First-principles data

r2SCAN predicts that Mg2Rh2As (magnesium rhodium arsenide) [P4/mbm] has a reflectance at 450 nm of 48 %, a reflectance at 550 nm of 48 %, a reflectance at 633 nm of 53 % and a reflectance at 650 nm of 53 %.

r2SCAN gives MgSc2Se3 [Immm] a reflectance at 450 nm of 12 %, a reflectance at 550 nm of 5 %, a reflectance at 633 nm of 37 % and a reflectance at 650 nm of 42 %.

r2SCAN gives ordered Mg0.6Zn0.4 [P4_2/mnm] a reflectance at 450 nm of 84 %, a reflectance at 550 nm of 84 %, a reflectance at 633 nm of 83 % and a reflectance at 650 nm of 83 %.

r2SCAN predicts that TaNbGe (tantalum niobium germanide) [Pnma] has a reflectance at 450 nm of 50 %, a reflectance at 550 nm of 54 %, a reflectance at 633 nm of 55 % and a reflectance at 650 nm of 55 %.

r2SCAN gives GaHfSe (gallium hafnium selenide) [P4/nmm] a reflectance at 450 nm of 35 %, a reflectance at 550 nm of 35 %, a reflectance at 633 nm of 41 % and a reflectance at 650 nm of 41 %.

r2SCAN predicts that the Sr-In-Sn compound SrIn6Sn5 [Immm] has a reflectance at 450 nm of 82 %, a reflectance at 550 nm of 81 %, a reflectance at 633 nm of 79 % and a reflectance at 650 nm of 78 %.

r2SCAN gives LaMgRh2Si2 (lanthanum magnesium rhodium silicide) [P-3m1] a reflectance at 450 nm of 44 %, a reflectance at 550 nm of 48 %, a reflectance at 633 nm of 43 % and a reflectance at 650 nm of 43 %.

r2SCAN gives NpNi2Si2 (neptunium nickel silicide) [I4/mmm] a reflectance at 450 nm of 40 %, a reflectance at 550 nm of 43 %, a reflectance at 633 nm of 45 % and a reflectance at 650 nm of 45 %.

r2SCAN predicts that Y2Al [P63/mmc] has a reflectance at 450 nm of 43 %, a reflectance at 550 nm of 45 %, a reflectance at 633 nm of 50 % and a reflectance at 650 nm of 51 %.

r2SCAN predicts that Ti2Nb2C3 (titanium niobium carbide) [C2/m] has a reflectance at 450 nm of 46 %, a reflectance at 550 nm of 47 %, a reflectance at 633 nm of 51 % and a reflectance at 650 nm of 52 %.

r2SCAN predicts that the Y-Ir-Pt-Ga compound Y2IrPtGa4 [Amm2] has a reflectance at 450 nm of 45 %, a reflectance at 550 nm of 53 %, a reflectance at 633 nm of 55 % and a reflectance at 650 nm of 54 %.

r2SCAN gives Pt4AuSe8 (platinum gold selenide) [F-43m] a reflectance at 450 nm of 46 %, a reflectance at 550 nm of 44 %, a reflectance at 633 nm of 40 % and a reflectance at 650 nm of 39 %.